At the optB88-vdW level, Y2MoO2 [I4/mmm] (remark: not the ground state) shows a density of states N(E) averaged over approximately E<sub>F</sub> ± 0.2 eV of 0.468 states/eV per atom and a largest on-site spin moment of 2.837 μ_B.

According to DFT (r2SCAN), Ga<sub>2</sub>Al<sub>2</sub>P<sub>3</sub>Sb [C2] (remark: doubtful) has a CBM effective mass of 0.30 m₀.